DFT results

We ran PBE+D3(BJ) on Al₂B₂N₃Sb [P3m1, #156] and found that its density of states within about 0.2 eV of the Fermi energy is 0.091 states/eV per atom.
When fcc Fe [Fm-3m] is calculated with PBEsol (remark: not the ground state), the density of states within about 0.2 eV of the Fermi energy is 1.633 states/eV per atom, the mean Fermi speed is 3.661 10⁵ m/s, the spin polarization P close to the Fermi level is 2.45 % and the largest on-site spin moment is 0.859 μ_B. Experiment gives Fe (Fm-3m) an ordered moment of 0.7 μB (γ, for Fe, neutron diffraction).
We ran PBEsol on PdNiGe2 [Pmn21] (+1.5% biaxial strain in the (001) plane) and found that its density of states within about 0.2 eV of the Fermi energy is 0.272 states/eV per atom, its E_strain is 4.225 meV/atom and its average in-plane stress (tensile positive) is 3.011 GPa.
We ran PBEsol on NaCl-type LaBi and found that its density of states within about 0.2 eV of the Fermi energy is 0.152 states/eV per atom and its mean Fermi speed is 5.244 10⁵ m/s.
We ran PBEsol+SOC on a sheet of NbSnS4 and found that its density of states within about 0.2 eV of the Fermi energy is 0.448 states/eV per atom.
We ran vdW-DF-cx on CrSe₂ [P-3m1, #164] (under biaxial strain of +3% in the (0001) plane) and found that its density of states within about 0.2 eV of the Fermi energy is 0.594 states/eV per atom, its mean Fermi speed is 3.851 10⁵ m/s, its spin polarization P close to the Fermi level is 63.67 % and its largest on-site spin moment is 2.555 μ_B.
We ran PBEsol on WMoGeSi₃ [Cm, #8] and found that its density of states within about 0.2 eV of the Fermi energy is 0.102 states/eV per atom.
We ran PBE+D3(BJ) on Sc₂Bi₂As₃Br₃ [C2/m, #12] and found that its density of states within about 0.2 eV of the Fermi energy is 0.152 states/eV per atom.
We ran PBEsol on Zn₃Sb₂ [Pn-3m, #224] (remark: doubtful) and found that its density of states within about 0.2 eV of the Fermi energy is 0.208 states/eV per atom.
We ran PBE on HfTi2Si3 [Cmmm] (at 8 GPa) (remark: doubtful) and found that its density of states within about 0.2 eV of the Fermi energy is 0.474 states/eV per atom.
When LaZn₂ [Imma, #74] (under an applied pressure of 6 GPa) is calculated with r2SCAN, the density of states within about 0.2 eV of the Fermi energy is 0.602 states/eV per atom.
When AgCu₂Sn [P-6m2, #187] (under biaxial strain of +0.8% in the (0001) plane) is calculated with rSCAN, the density of states within about 0.2 eV of the Fermi energy is 0.397 states/eV per atom and the mean Fermi speed is 9.745 10⁵ m/s.
When ScTaIn₂As₂ [F222, #22] is calculated with r2SCAN, the density of states within about 0.2 eV of the Fermi energy is 0.433 states/eV per atom.
We ran r²SCAN+rVV10 on HfZrTi2Si4 [Pm] (+1% biaxial strain in the (001) plane) and found that its density of states within about 0.2 eV of the Fermi energy is 0.265 states/eV per atom.
When Li₂I₃ [R-3c, #167] (lattice parameters set to Ag₂I₃ values) is calculated with PBE, the density of states within about 0.2 eV of the Fermi energy is 1.151 states/eV per atom.
When Ru₃PtPdNi [Pmm2, #25] (under biaxial strain of +1% in the (001) plane) is calculated with PBE, the density of states within about 0.2 eV of the Fermi energy is 1.547 states/eV per atom, the E_strain is 3.254 meV/atom and the average in-plane stress (tensile positive) is 3.849 GPa.